adsorbate-free cubic-phase TaN(100) with structural distortion, surface Ta atom (bonded to 5 N, and to F and C of the adsorbate; 0.1 Å below the adsorbate-free surface's top heavy atom) beside reacted hexafluorobutadiene (split into C4F2 (on N and Ta) and 4 × F (on Ta)), θ = 0.65 nm⁻² / PBEsol ΔSCF on r²SCAN+rVV10 geometries (remark: its lab check passed, but had no case like this; the thin slab distorts; the surface is metastable, as it has a lower form; the slab is probably too thin, so it may be 0.4 eV off; its calibration, in a metal, may not carry over; other products may be lower) / Ta 4f7/2 binding energy (referenced to the Fermi level, calibrated to one measured line): 24.73 eV
α-cristobalite SiO$_{2}$(101) surface with 4.9 single silanol groups per nm², Ta atom (bonded to 5 O, and to O of the surface) of intact adsorbed Ta(OEt)5, θ = 0.61 nm⁻² / PBEsol ΔSCF on r²SCAN+rVV10 geometries (remark: its lab check passed, but had no case like this; its calibration, in a metal, may not carry over; less sure for a transition metal in a compound) / binding energy E$_{b}$ of the tantalum 4f7/2 level with respect to the vacuum level of the surface without adsorbates (calibrated to one measured line): 30.83 eV